DFT results

Crystal & Case & Method & Lowest Wiberg bond order from Fe to the ligand's C & Highest Wiberg bond order from Fe to the ligand's C & Wiberg bond index for Fe–O(aqua) \\
\hline
aqueous [Fe(CN)5(H2O)]²⁻ & octahedral, doublet, ligand bound by 5 C; ligand, in any protonation state: cyanide & ωB97M-V/SMD//B3LYP-D4 with no outer waters & 0.47 & 0.63 & 0.22 \\